Computed values

Cl diffusion along the coincidence interface of Mo(110) with Ta-terminated WC-type TaN(0001), matched at 15:14 surface cells, rotated by 0.4°, TaN strained by 1.4% and -0.7% | r²SCAN (remark: this method missed its lab check; an idealized interface) | energy of the substitutional Cl above the most stable state of Cl there: 0.00 eV | energy of the Cl interstitial or interstitialcy above the most stable state of Cl there: 0.76 eV
Cl diffusion along the Σ19 (116)[1-10] symmetric tilt grain boundary in bcc Mo | GGA-PBEsol (remark: the same calculation in r2SCAN missed its lab check) | energy of the substitutional Cl above the most stable state of Cl there: 1.00 eV | energy of the Cl interstitial or interstitialcy above the most stable state of Cl there: 0.00 eV
Cl diffusion along the Σ5 (001) twist GB in fcc Ir | r²SCAN (remark: this method missed its lab check) | energy of the substitutional Cl above the most stable state of Cl there: 0.32 eV | energy of the pair of substitutional Cl and a vacancy on Ir sites above the most stable state of Cl there: 0.00 eV | energy of the Cl interstitial or interstitialcy above the most stable state of Cl there: 2.15 eV
Cl diffusion along the coherent interface of Rh(111) with Ru(0001), matched at 1:1 surface cells, rotated by 0°, Ru strained by -0.6% and -0.6% | r²SCAN (remark: this method missed its lab check; an idealized interface) | energy of the substitutional Cl above the most stable state of Cl there: 0.00 eV | energy of the pair of substitutional Cl and a vacancy on Rh sites above the most stable state of Cl there: 0.40 eV | energy of the Cl interstitial or interstitialcy above the most stable state of Cl there: 2.50 eV
diffusion of chlorine along the Σ3 (112)[1-10] symmetrical tilt grain boundary in face-centered cubic rhodium | GGA-PBEsol (remark: the same calculation in r2SCAN missed its lab check) | energy of the substitutional Cl above the most stable state of Cl there: 0.00 eV | energy of the pair of substitutional Cl and a vacancy on Rh sites above the most stable state of Cl there: 0.90 eV | energy of the Cl interstitial or interstitialcy above the most stable state of Cl there: 0.96 eV
Cl lattice diffusion in face-centred cubic Cu | r²SCAN (remark: this method missed its lab check) | energy of the substitutional Cl above the most stable state of Cl there: 0.00 eV | energy of the pair of substitutional Cl and a vacancy on Cu sites above the most stable state of Cl there: 0.28 eV
Cl diffusion along the Ir(111)/N-terminated TiN(111) coincidence interface, matched at 16:13 surface cells, rotated by 13.9°, TiN strained by 0.8% and 0.8% | GGA-PBEsol (remark: the same calculation in r2SCAN missed its lab check; an idealized interface) | energy of the substitutional Cl above the most stable state of Cl there: 0.00 eV | energy of the pair of substitutional Cl and a vacancy on Ir sites above the most stable state of Cl there: 1.12 eV | energy of the Cl interstitial or interstitialcy above the most stable state of Cl there: 0.53 eV